Computed values

With PET-OMAD-S (machine-learned potential), we obtain for Ti2W2CN in I-4m2 an arithmetic mean of the Voigt and Reuss shear moduli of 96.09 GPa, an aggregate Young's modulus Y (VRH) of 251.7 GPa, an elastic stiffness constant C11 of 452.4 GPa, an elastic stiffness constant C12 of 159.5 GPa, an elastic stiffness constant C13 of 162.8 GPa and an elastic stiffness constant C33 of 226.5 GPa.

With r²SCAN+rVV10, we obtain for V4FeGe3(100) surface in No. 140 (film thickness 9.4 Å) (remark: doubtful) a density of states within about 0.2 eV of the Fermi energy of 0.692 states/eV per atom, a spin polarization P close to the Fermi level of 10.03 % and a max. atomic spin moment m_s of 2.726 μ_B.

Calculations on the (010) surface of KNa2P in Pmmn (16.0 Å film) with hybrid DFT (HSE06) yield a theoretical E_g of 0.91 eV.

With rMS-RPBEl, we obtain for SrLaCoH6(110) surface in No. 216 (film thickness 5.1 Å) (remark: doubtful: it includes the strain energy of another functional's geometry) a γ_surf of 0.61 J/m².

Calculations on Cs2K2OsO4(010) surface in No. 12 (film thickness 12.8 Å) with hybrid DFT (HSE06) yield a mean NN distance of 2.250 angstrom, a film thickness measured between the outermost atomic centers of 11.96 angstrom and a min. internuclear distance of 1.828 angstrom.

With r²SCAN+rVV10, we obtain for a lead substitutional in bcc vanadium (substitution level 1/54) a density of states within about 0.4 eV of the Fermi energy of 1.442 states/eV per atom.

With TM, we obtain for As substituting for Sb in In2Ga2P3Sb in Pm (1 in 4) (remark: doubtful: it includes the strain energy of another functional's geometry) a substitution energy E_sub of -0.90 eV.

Calculations on iridium substituting for zinc in wurtzite-stannite copper zinc germanium sulfide in No. 31 (substitution level 1/4) with DFT-PBEsol yield a substitution energy E_sub of 2.88 eV.